ZrSn2S2Se4 in P3m1, #156, Bi substitutional on Sn (Bi_Sn) (next to 3 S and 3 Se), 1 in 8 by DFT-LDA (remark: doubtful: it includes the strain energy of another functional's geometry) => substitutional energy 1.06 eV
stannite Cu2HgSiTe4 in I-42m, Pb substituting for Si, 1 in 4 by DFT-LDA (remark: doubtful: it includes the strain energy of another functional's geometry) => substitutional energy 0.38 eV
Pd2AuSe3 in P-3m1, #164, Cu substitutional on Au (Cu_Au), 1 in 6 by r2SCAN meta-GGA => substitutional energy 0.28 eV
1T-zirconium(IV) telluride, Ru substitutional on Zr (Ru_Zr), 1 in 9 by HSE06 hybrid DFT (remark: doubtful: it includes the strain energy of another functional's geometry) => substitutional energy 3.18 eV
Y5ScN6 in C2/m, #12, In substitutional on Y (In_Y) (site 3 of 3), 1 in 15 by r2SCAN+rVV10+SOC => substitutional energy 4.13 eV
hcp Ni in P63/mmc, Pt substituting for Ni, 1 in 36 by rMS-RPBEl (remark: doubtful: it includes the strain energy of another functional's geometry) => substitutional energy -0.21 eV
HfZr3Ta2N6 in Cm, #8, S substitutional on N (S_N) (next to 2 Hf, 2 Ta and 2 Zr), 1 in 18 by r2SCAN+rVV10 (remark: doubtful: it includes the strain energy of another functional's geometry) => substitutional energy 2.76 eV
ZrPt3Se5Te3 in P3m1, #156, Br substitutional on Se (Br_Se) (site 5 of 5), 1 in 15 by r2SCAN+rVV10 => substitutional energy -0.20 eV
cubic cuprous nitride, Sc substitutional on Cu (Sc_Cu), 1 in 24 by PET-OMat-S (machine-learned potential) => substitutional energy -1.03 eV
chalcopyrite ZnSiP2 in I-42d, Bi substituting for Si, 1 in 8 by PBEsol+D3 (remark: doubtful: it includes the strain energy of another functional's geometry) => substitutional energy 2.54 eV
Zr3Pd2Zn in P4mm, #99, In substitutional on Pd (In_Pd) (13-fold site), 1 in 8 by DFT (PBEsol) => substitutional energy 1.40 eV
YRe4Si2 in P4_2/mnm, #136, Ge substitutional on Si (Ge_Si), 1 in 8 by r2SCAN meta-GGA => substitutional energy 0.84 eV
Y3Pd2Cu in P-3m1, #164, Ag substitutional on Pd (Ag_Pd) (site 3 of 3), 1 in 12 by MACE-MPA-0 (machine-learned potential) => substitutional energy 1.10 eV
CaHf4S8 in R-3m, Ti substituting for Hf (site 1 of 2), 1 in 8 by r2SCAN meta-GGA => substitutional energy 0.47 eV
Y2Cr2C3 in C2/m, N substituting for C (3-fold site), 1 in 12 by OFR2 (remark: doubtful: it includes the strain energy of another functional's geometry) => substitutional energy -1.61 eV
RbBeI3 in C2/m, #12, Br substitutional on I (Br_I) (3-fold site), 1 in 18 by HSE06 hybrid DFT => substitutional energy -0.66 eV
wolframite-type gallium orthotantalate, C substitutional on O (C_O) (next to 2 Ga and 1 Ta), 1 in 16 by HSE06 hybrid DFT (remark: doubtful: it includes the strain energy of another functional's geometry) => substitutional energy 7.87 eV
La2Pt4AlSi3 in C222, #21, Ge substitutional on Si (Ge_Si) (4-fold site), 1 in 9 by MACE-MPA-0 (machine-learned potential) => substitutional energy 0.26 eV
damiaoite (PtIn2), vanadium substitutional on Pt, 1 in 8 by DFT (PBEsol) => substitutional energy 3.13 eV
Sc4InN3 in P6_3/mmc, #194, vanadium substitutional on Sc (3-fold site), 1 in 24 by PET-MAD-S 1.6 (machine-learned potential) => substitutional energy 1.92 eV
diiron silicide in P-3m1, #164, Ru substitutional on Fe (Ru_Fe) (next to 8 Fe), 1 in 24 by r2SCAN meta-GGA (remark: doubtful) => substitutional energy 1.09 eV
BaPd4BiP2 in P4/mmm, #123, Sb substitutional on Bi (Sb_Bi), 1 in 4 by rMS-RPBEl (remark: doubtful: it includes the strain energy of another functional's geometry) => substitutional energy -0.53 eV
vanadia in P-1, #2, Y substitutional on vanadium (Y_V) (5-fold site), 1 in 8 by r2SCAN+rVV10 (remark: doubtful: it includes the strain energy of another functional's geometry) => substitutional energy 1.19 eV
AgCu2O4 in C2/c, #15, Cd substitutional on Cu (Cd_Cu), 1 in 8 by PET-OMAD-S (machine-learned potential) => substitutional energy 0.34 eV
Sr2HfPtO6 in C2/m, #12, In substitutional on Hf (In_Hf), 1 in 4 by SCAN+rVV10 (remark: doubtful: it includes the strain energy of another functional's geometry) => substitutional energy 7.88 eV
Hf3N in R-3c, #167, Zr substitutional on Hf (Zr_Hf), 1 in 24 by r2SCAN meta-GGA => substitutional energy 0.00 eV
In7As2Sb5 in P1, #1, Sn substitutional on In (Sn_In) (site 1 of 7), 1 in 14 by SCAN+rVV10 (remark: doubtful: it includes the strain energy of another functional's geometry) => substitutional energy 0.71 eV
Au2Sn3 in R-3c, #167, Pt substitutional on Au (Pt_Au), 1 in 12 by r2SCAN meta-GGA => substitutional energy -0.98 eV
lanthanum zirconium oxide in Fd-3m, #227, P substitutional on O (P_O) (next to 4 La), 1 in 28 by r2SCAN meta-GGA => substitutional energy 9.69 eV
Tl3BS3 in P2_1/m, #11, As substitutional on S (As_S) (site 2 of 2), 1 in 12 by vdW-DF-cx (remark: doubtful: it includes the strain energy of another functional's geometry) => substitutional energy 2.98 eV
BaCo2P4 in I4/mmm, #139, Cu substitutional on Co (Cu_Co), 1 in 8 by OFR2 (remark: doubtful: it includes the strain energy of another functional's geometry) => substitutional energy 0.69 eV
YMnCo4 in F-43m, #216, Re substitutional on Mn (Re_Mn), 1 in 4 by HSE06 hybrid DFT => substitutional energy 1.42 eV